Computed values

Q: What does transition-state theory on r²SCAN+rVV10 give for the reaction O-Co(iPr-amd)* + N2H4 → O-Co(NHNH2)* + HiPr-amd (co-reactant's ligand exchange; following O-H* + Co(iPr-amd)2 → O-Co(iPr-amd)* + HiPr-amd; the grafted Co is bonded to one O and one OH of the surface; iPr-amd = N,N'-diisopropylacetamidinato) on α-cristobalite SiO2(101) with 4.9 single silanols per nm² (1.63 nm² cell) (remark: this method missed its lab check on barriers; the products lie above the transition state; the reference surface isn't in its lowest form; the reference surface relaxed to a lower form)?
A: The common logarithm of the rate constant in s⁻¹ for the adsorbed reactant to cross the barrier at 100 °C is 9.1, the common logarithm of the rate constant in s⁻¹ for the adsorbed reactant to cross the barrier at 200 °C is 9.8, the common logarithm of the rate constant in s⁻¹ for the adsorbed reactant to cross the barrier at 300 °C is 10.3 and the common logarithm of the rate constant in s⁻¹ for the adsorbed reactant to cross the barrier at 400 °C is 10.7.

Task: estimate the transition-state theory on rev-vdW-DF2//r²SCAN+rVV10 result for the reaction O-H* + ZnCl2 → O-ZnCl* + HCl (first ligand exchange) on hydroxylated HfO2(-111) of the monoclinic phase, with 2.3 terminal and 2.3 bridging OH groups per nm² (1.31 nm² cell) (remark: r2SCAN+rVV10 missed its lab check on barriers; the products lie above the transition state).
Answer: lg(k/s⁻¹) for passage over the barrier from the adsorbed state at 100 °C -13.8, lg(k/s⁻¹) for passage over the barrier from the adsorbed state at 200 °C -8.0, lg(k/s⁻¹) for passage over the barrier from the adsorbed state at 300 °C -4.2 and lg(k/s⁻¹) for passage over the barrier from the adsorbed state at 400 °C -1.5

Q: What does transition-state theory on HSE06-D3(BJ)//r²SCAN+rVV10 with a ωB97M-V cluster correction give for the reaction O-H* + O-AlMe(OiPr)* → (O)2Al(OiPr)* + CH4 (later ligand exchange; following O-H* + AlMe2(OiPr) → O-AlMe(OiPr)* + CH4; the grafted Al is bonded to one O and one OH of the surface) on dimerized silicon (100)-(2×1) whose dimers each carry one hydrogen atom and one OH group, the latter always on the same side of the row (1.18 nm² cell) (remark: r2SCAN+rVV10 missed its lab check on barriers)?
A: The log10 of the first-order rate constant for barrier crossing in 1/s at 100 °C is 0.9, the log10 of the first-order rate constant for barrier crossing in 1/s at 200 °C is 3.4, the log10 of the first-order rate constant for barrier crossing in 1/s at 300 °C is 5.0 and the log10 of the first-order rate constant for barrier crossing in 1/s at 400 °C is 6.2.

Q: What does transition-state theory on HSE06-D3(BJ)//r²SCAN+rVV10 with a ωB97M-V cluster correction give for the etch step (*N)2(*NH)Si(OCH3) + HF(g) + H2O(g) → (*N)2(*NH)SiF + CH3OH(g) + H2O(g) (HF replacing OCH3, with H2O as the proton's relay) on β-Si3N4(0001) with surface group densities of 6.0 nm⁻² for NH2 and 6.0 nm⁻² for NH (1.50 nm² cell) (remark: r2SCAN+rVV10 missed its lab check on barriers; a lower path may exist; a proton is already shared or passed in the adsorbed state)?
A: The log10 of the rate constant in s⁻¹ for passage from the adsorbed state through the TS at 25 °C is -19.8, the log10 of the rate constant in s⁻¹ for passage from the adsorbed state through the TS at 250 °C is -6.7 and the log10 of the rate constant in s⁻¹ for passage from the adsorbed state through the TS at 600 °C is 0.2.

Q: What does transition-state theory on r²SCAN+rVV10 give for the reaction SiCl3* → SiCl2* + Cl* (further dissociation; following Si2Cl6 → SiCl3* + SiCl3*; the grafted Si is bonded to one O of the surface; SiCl3 = trichlorosilyl) on wurtzite-structured ZnO(10-10) with no adsorbates (1.34 nm² cell) (remark: not checked against measurements)?
A: The log k (base 10, s⁻¹), 100 °C is 6.5, the log k (base 10, s⁻¹), 200 °C is 7.8, the log k (base 10, s⁻¹), 300 °C is 8.6 and the log k (base 10, s⁻¹), 400 °C is 9.2.

Task: estimate the transition-state theory on r²SCAN+rVV10 result for the reaction N-H* + SiCl4 → N-SiCl3* + HCl (first ligand exchange) on AlN (10-10) surface, NH2:Al = 1:1 and H:N = 1:1 in the top layer, NH2 on Al and H on N (0.93 nm² cell) (remark: this method missed its lab check on barriers; the products lie above the transition state; the saddle may be that of another motion).
Answer: common logarithm of the rate constant in s⁻¹ for the adsorbed reactant to cross the barrier at 400 °C 8.8

Task: estimate the transition-state theory on RPBE//r²SCAN+rVV10 result for the reaction Bi (adatom) + Si (top layer) → Bi (top layer) + Si (adatom) (an adatom's exchange into the top layer) on clean strained Si(001)-(2×1), ε_∥ = −1.5% (2.29 nm² cell) (remark: not checked against measurements; a structure isn't fully relaxed; its electronic state is in doubt; may be too high, as neighbouring dimers tilt alike at a saddle).
Answer: log k (base 10, s⁻¹), 400 °C 2.9, log k (base 10, s⁻¹), 600 °C 5.3, log k (base 10, s⁻¹), 800 °C 6.7 and log k (base 10, s⁻¹), 1000 °C 7.7

Q: What does transition-state theory on HSE06-D3(BJ)//r²SCAN+rVV10 give for the ligand transfer F* + SiCl2(CH3)2 → Cl* + SiFCl(CH3)2, which hands Cl to a top In atom (originally bonded to 3 O and 3 F) on fluorinated (111) facet of bixbyite In2O3 carrying 3.4 F per square nanometre (1.78 nm² cell) (remark: r2SCAN+rVV10 missed its lab check on barriers; the reagent may bind far more strongly at the surface's O)?
A: The lg(k/s⁻¹) at 150 °C, reactant already adsorbed is 1.9, the lg(k/s⁻¹) at 250 °C, reactant already adsorbed is 3.7 and the lg(k/s⁻¹) at 350 °C, reactant already adsorbed is 4.9.

Task: estimate the transition-state theory on RPBE//r²SCAN+rVV10 result for the ligand transfer F* + HCOOH → HCOO* + HF, which hands HCOO to a top Al atom (originally bonded to 4 F and 2 O) on AlOF in amorphous form (1.39 nm² cell) (remark: r2SCAN+rVV10 missed its lab check on barriers; a higher saddle may lie on the way; one site of one small amorphous model; other bonds change too; the barrier may be largely the molecule's release from another site; the products lie above the transition state; the starting site has a lower form).
Answer: lg(k/s⁻¹) at 150 °C, reactant already adsorbed -18.9, lg(k/s⁻¹) at 250 °C, reactant already adsorbed -12.8 and lg(k/s⁻¹) at 350 °C, reactant already adsorbed -8.7

Task: estimate the transition-state theory on HSE06-D3(BJ)//r²SCAN+rVV10 with a CCSD(T) cluster correction result for the reaction SnH3* + H* → SnH2* + H2(g) (elimination from an adsorbed fragment; the group's H leaves with the other site's H) at two bonded surface atoms (Ge-SnH3 and Ge-H) on otherwise H-passivated Ge(110) surface (1.36 nm² cell) (remark: not checked against measurements).
Answer: log k (base 10, s⁻¹), 300 °C -2.3, log k (base 10, s⁻¹), 400 °C 0.0 and log k (base 10, s⁻¹), 500 °C 1.7

Task: estimate the transition-state theory on r²SCAN+rVV10 result for the reaction O-H* + BCl3 → O-BCl2* + HCl (first ligand exchange) on chlorinated α-Al2O3(0001), with 5.1 terminal Cl and 5.1 bridging OH per nm² (1.37 nm² cell) (remark: this method missed its lab check on barriers).
Answer: lg(k/s⁻¹) for passage over the barrier from the adsorbed state at 300 °C -2.2 and lg(k/s⁻¹) for passage over the barrier from the adsorbed state at 400 °C 0.1

Q: What does transition-state theory on rev-vdW-DF2//r²SCAN+rVV10 give for the etch step *TaF2 + *F → TaF3(g) (the Ta is an adatom, and takes F from the terrace) on Ta(110) with 0.8×10¹⁴ cm⁻² F adsorbed on the terrace (1.23 nm² cell) (remark: not checked against measurements; the products lie above the transition state)?
A: The base-10 logarithm of the rate constant over the barrier, in s⁻¹, at 25 °C is -2.0, the base-10 logarithm of the rate constant over the barrier, in s⁻¹, at 250 °C is 4.5 and the base-10 logarithm of the rate constant over the barrier, in s⁻¹, at 600 °C is 7.9.

Q: What does transition-state theory on rev-vdW-DF2//r²SCAN+rVV10 give for the reaction SiH2Cl* → SiHCl* + H* (decomposition of an adsorbed fragment; the group's H moves to a surface Si atom that is three or more bonds from its site, and its Si atom bonds to a surface Ge atom that is two bonds from its site) at the two atoms of one dimer (Si-SiH2Cl and Si-Cl) on otherwise clean Si(001)-2×1 with one Ge atom occupying the closest equivalent top site that is not bonded to the site (2.36 nm² cell) (remark: r2SCAN+rVV10 missed its lab check on barriers; a bare dimer is flat rather than buckled in some state; a spin crossing wasn't calculated; a structure isn't fully relaxed; the reference surface relaxed to a lower form)?
A: The log k (base 10, s⁻¹), 400 °C is 5.1, the log k (base 10, s⁻¹), 600 °C is 6.9, the log k (base 10, s⁻¹), 800 °C is 8.0 and the log k (base 10, s⁻¹), 1000 °C is 8.8.

Task: estimate the transition-state theory on rev-vdW-DF2//r²SCAN+rVV10 result for the reaction O-H* + SiCl4 → O-SiCl3* + HCl (first ligand exchange) on amorphous InGaZnO4 with 6.9 OH per nm² (1.16 nm² cell) (remark: r2SCAN+rVV10 missed its lab check on barriers; a higher saddle may lie on the way; one patch of a glass that a learned potential made).
Answer: lg(k/s⁻¹) for passage over the barrier from the adsorbed state at 300 °C 8.7 and lg(k/s⁻¹) for passage over the barrier from the adsorbed state at 400 °C 9.5

Task: estimate the transition-state theory on ωB97M-V//r²SCAN+rVV10 result for the reaction AsH2C(CH3)3(g) + CH3* → AsHC(CH3)3* + CH4(g) (exchange with a surface group; the molecule's H atom bonds to the surface group's C atom, and the rest of the molecule stays on the surface) at a surface In atom on otherwise adsorbate-free InP(110) surface (a neighbouring P bears H, 1.47 nm² cell) (remark: not checked against measurements).
Answer: common logarithm of the rate constant in s⁻¹ for the adsorbed reactant to cross the barrier at 400 °C 2.8, common logarithm of the rate constant in s⁻¹ for the adsorbed reactant to cross the barrier at 550 °C 4.5 and common logarithm of the rate constant in s⁻¹ for the adsorbed reactant to cross the barrier at 700 °C 5.7

Q: What does transition-state theory on HSE06-D3(BJ)//r²SCAN+rVV10 give for the reaction CH3* + H* → CH2* + H2(g) (elimination from an adsorbed fragment; the group's H leaves with the other site's H) at two bonded surface atoms (Si-CH3 and C-H) on otherwise hydrogen-covered (11-20) face of 4H-SiC (1.07 nm² cell) (remark: not checked against measurements)?
A: The log10 of the first-order rate constant for barrier crossing in 1/s at 1100 °C is -1.8, the log10 of the first-order rate constant for barrier crossing in 1/s at 1350 °C is 0.8 and the log10 of the first-order rate constant for barrier crossing in 1/s at 1600 °C is 2.7.

Q: What does transition-state theory on HSE06-D3(BJ)//r²SCAN+rVV10 give for the reaction O-H* + SnMe4 → O-SnMe3* + CH4 (first ligand exchange) on hydroxylated rutile SnO2(110) with 4.7 terminal OH and 4.7 bridging OH per nm² (1.29 nm² cell) (remark: r2SCAN+rVV10 missed its lab check on barriers; sensitive to the slab's thickness)?
A: The common logarithm of the rate constant in s⁻¹ for the adsorbed reactant to cross the barrier at 100 °C is -2.7, the common logarithm of the rate constant in s⁻¹ for the adsorbed reactant to cross the barrier at 200 °C is 0.5, the common logarithm of the rate constant in s⁻¹ for the adsorbed reactant to cross the barrier at 300 °C is 2.6 and the common logarithm of the rate constant in s⁻¹ for the adsorbed reactant to cross the barrier at 400 °C is 4.0.

Q: What does transition-state theory on rev-vdW-DF2//r²SCAN+rVV10 give for the etch step (*NH)2(*O)Si(OH) + HCl(g) → (*NH)2SiCl(OH) + *OH (HCl breaking the Si-O back bond) on Si2N2O (amorphous, surface groups per nm²: 1.7 NH2, 3.4 OH, 3.4 NH) (at the Si that starts bonded to O at 1.62, O at 1.66, N at 1.70 and N at 1.73 Å, whose 1.66 Å bond breaks, 1.18 nm² cell) (remark: r2SCAN+rVV10 missed its lab check on barriers; a higher saddle may lie on the way; a proton is already shared or passed in the adsorbed state; its edge-sharing tetrahedra may be unusually reactive; one patch of a glass that a learned potential made; one site of one small amorphous model; the saddle covers only a later part of the step; the surface is metastable, as it has a lower form)?
A: The log10 of the rate constant in s⁻¹ for passage from the adsorbed state through the TS at 25 °C is -15.7, the log10 of the rate constant in s⁻¹ for passage from the adsorbed state through the TS at 250 °C is -3.4 and the log10 of the rate constant in s⁻¹ for passage from the adsorbed state through the TS at 600 °C is 3.3.

Task: estimate the transition-state theory on r²SCAN+rVV10 result for the ligand transfer O* + Hacnac → O-H* + acnac* (acnac = 4-iminopent-2-en-2-olate), which hands acnac to a top Mg atom (originally bonded to 5 O) on pristine MgO(100) surface (1.41 nm² cell) (remark: not checked against measurements; the ligand ends on another atom).
Answer: lg(k/s⁻¹) at 150 °C, reactant already adsorbed 9.9, lg(k/s⁻¹) at 250 °C, reactant already adsorbed 10.5 and lg(k/s⁻¹) at 350 °C, reactant already adsorbed 10.8

Task: estimate the transition-state theory on r²SCAN+rVV10 result for the reaction NH2* → NH* + H* (decomposition of an adsorbed fragment; the group's H moves to a surface N atom that is three or more bonds from its site, and its N atom bonds to a surface In atom that is two bonds from its site) at two bonded surface atoms (In-NH2 and N-H) on otherwise adsorbate-free InN(11-20) surface (1.40 nm² cell) (remark: this method missed its lab check on barriers).
Answer: log k (base 10, s⁻¹), 400 °C 5.4, log k (base 10, s⁻¹), 550 °C 6.7 and log k (base 10, s⁻¹), 700 °C 7.5

Task: estimate the transition-state theory on rev-vdW-DF2//r²SCAN+rVV10 result for the reaction NH3 → NH2* + H* (dissociative adsorption) on pristine RuO2(110) surface (1.18 nm² cell) (remark: r2SCAN+rVV10 missed its lab check on barriers; its electronic state is in doubt; r2SCAN+rVV10's magnetism here may be an artefact).
Answer: common logarithm of the rate constant in s⁻¹ for the adsorbed reactant to cross the barrier at 100 °C 6.7, common logarithm of the rate constant in s⁻¹ for the adsorbed reactant to cross the barrier at 200 °C 7.8, common logarithm of the rate constant in s⁻¹ for the adsorbed reactant to cross the barrier at 300 °C 8.6 and common logarithm of the rate constant in s⁻¹ for the adsorbed reactant to cross the barrier at 400 °C 9.2